Calculated properties

GFN1-xTB (tight binding) predicts that tetragonal GeSi11 in P-4m2 has a bulk modulus of 83 GPa. MACE-MPA-0 (machine-learned potential) gives rhombohedral ZnMg4S4Se in R3m a bulk modulus of 56 GPa. DFT-PBEsol predicts that tetragonal AgPtTi in I4mm has a bulk modulus of 171 GPa. rVV10 predicts that trigonal PdPtTe3S in P3m1 has a bulk modulus of 59 GPa. EAM (force field) predicts that Ni2PtPd in P4/mmm has a bulk modulus of 198 GPa. PET-MAD-S 1.6 (machine-learned potential) gives orthorhombic GaAl3Rh4Y2 in Amm2 a bulk modulus of 123 GPa. DFT-HSE06 gives Zr2WTa3 in R-3m a bulk modulus of 174 GPa. DFT-PBEsol predicts that orthorhombic Al2CuCo in Cmme has a bulk modulus of 160 GPa.